{"compound": "tetragonal H10Y7Zn2", "space_group": "I4/mmm, no. 139", "method": "DFT-PBEsol", "mean atomic volume [Å³ per atom]": 14}
{"compound": "rhombohedral CrMoO3", "space_group": "R3c, no. 161", "method": "r2SCAN+U", "heat of formation [eV atom⁻¹]": -2.1}